Simulation summary

Q: What does PBEsol give for ZrTaN2 (P-6m2)?
A: The density of states within about 0.4 eV of the Fermi level is 0.359 states/eV per atom.

Task: estimate the optB88-vdW result for HfPt2Se2S3Te (Cm) (remark: doubtful).
Answer: density of states within about 0.4 eV of the Fermi level 0.183 states/eV per atom